## pristine Al(111), surface Al atom (bonded to 8 Al, and to Ru of the adsorbate; 0.1 Å below the adsorbate-free surface's top heavy atom; one of 2 alike) beside the adsorbed product of the step RuCp2 → Ru(C5H5)* + C5H5*, coverage 0.91 × 10¹⁴ cm⁻²
r2SCAN+rVV10 results
remark: the product may have lower forms
Al-Al bond length (min): 2.60 Å
largest bonded Al–Al distance: 2.95 Å
bond length between surface Al and adsorbate Ru: 2.36 Å